We ran r²SCAN on r²SCAN+rVV10 geometries on a vacuum-separated ZrO$_{2}$ (001) slab containing 6 cation planes and constructed from the nonpolar orthorhombic structure (space group Pbcn) (indexed in a 5.0 × 5.6 × 5.2 Å basis, double-sided H$_{2}$O adsorption, 1 per side per 28 Å² cell) (remark: the same calculation in r2SCAN+rVV10 missed its lab check; the Pbcn crystal isn't quite a minimum; it may have no barrier to the lower form; only metastable) and found that its surface energy per unit area (mean of both faces, relative to the crystal and free H2O at 0 K) is 0.77 J m-2.

When a free-standing α-PbO$_{2}$-type (Pbcn) SnO$_{2}$(001) slab with 6 cation layers (Miller indices referred to a 4.7 × 5.7 × 5.2 Å cell, clean surface) is calculated with LDA on r²SCAN+rVV10 geometries (remark: not checked against measurements), the surface energy per unit area (mean of both faces) is 1.81 J m-2, the energy above the bulk P42/mnm rutile phase is 546.7 meV per cation, the ΔE$_{bulk}$ of the parent crystal vs. rutile (P42/mnm) is 36.8 meV per cation and the absolute vacuum-level difference between the two surfaces is 0.00 eV.

When the (3 -1 1) surface of ruthenium monoaluminide (Pm$\bar{3}$m) (unreconstructed, vicinal to Al-ended (100), lowest-energy edge termination in PBEsol at midway chemical potentials, whose least coordinated atom is Al with 6 neighbours, stoichiometric) is calculated with r²SCAN+rVV10 on rescaled PBEsol geometries (remark: not checked against measurements), the surface energy per unit area (chemical potentials midway between the pure elements' limits) is 2.21 J m-2.

When the (3 2 -1) surface of elemental tantalum (Im$\bar{3}$m) (unreconstructed (110) vicinal) is calculated with LDA on rescaled PBEsol geometries (remark: not checked against measurements), the surface energy per unit area is 2.94 J m-2.